{"formula": "D022 TaAl₃", "case": "Re at the Al position (ReAl) (site 1 of 2), 1 in 27", "xc": "DFT (r2SCAN)", "substitution energy [eV]": 1.7}
{"formula": "PtAg₂Cu₃", "sg": "Pmmm", "case": "Zn at the Ag position (ZnAg), 1 in 12", "xc": "PET-MAD-S 1.6 (machine-learned potential)", "substitution energy [eV]": -1.0}
{"formula": "Nb₅Si₃", "sg": "Fmmm", "case": "Cr at the Nb position (CrNb) (4-fold site), 1 in 20", "xc": "hybrid DFT (HSE06)", "remark": "doubtful: it includes the strain energy of another functional's geometry", "substitution energy [eV]": 1.2}
{"formula": "TaNb₂CrN₂", "sg": "P4/nmm", "case": "Mn at the Cr position (MnCr), 1 in 8", "xc": "hybrid DFT (HSE06)", "substitution energy [eV]": 1.0}
{"formula": "Ba₂ScP₂", "sg": "C2/c", "case": "C at the P position (CP), 1 in 12", "xc": "MS0", "remark": "doubtful: it includes the strain energy of another functional's geometry", "substitution energy [eV]": 3.3}
{"formula": "ordered W₀.₅Mo₀.₅Al₅", "sg": "P312", "case": "Zn at the Al position (ZnAl) (site 1 of 5), 1 in 30", "xc": "GAM", "substitution energy [eV]": 0.6}
{"formula": "CoAgAl₂", "sg": "P-3m1", "case": "In at the Al position (InAl), 1 in 18", "xc": "DFT-PBEsol", "substitution energy [eV]": 1.0}
{"formula": "Sc₆SiSe₃S₂", "sg": "C2/m", "case": "Ti at the Sc position (TiSc) (site 2 of 2), 1 in 18", "xc": "hybrid DFT (HSE06)", "remark": "doubtful: it includes the strain energy of another functional's geometry", "substitution energy [eV]": 1.5}
{"formula": "Sc6GeS5", "sg": "C2/m", "case": "B substituting for S (site 3 of 3), 1 in 20", "xc": "MACE-MPA-0 (machine-learned potential)", "substitution energy [eV]": 2.5}
{"formula": "GaBP₂", "sg": "Pmc2₁", "case": "Hg at the Ga position (HgGa), 1 in 8", "xc": "DFT (LDA)", "remark": "doubtful: it includes the strain energy of another functional's geometry", "substitution energy [eV]": 1.3}
{"formula": "211 MAX phase Ta₂AlC", "case": "Cd at the Al position (CdAl), 1 in 8", "xc": "DFT (r2SCAN)", "substitution energy [eV]": 1.1}
{"formula": "Sc6RuTe2", "sg": "P31m", "case": "I substituting for Te, 1 in 6", "xc": "r2SCAN+SOC", "remark": "doubtful: it includes the strain energy of another functional's geometry", "substitution energy [eV]": 1.4}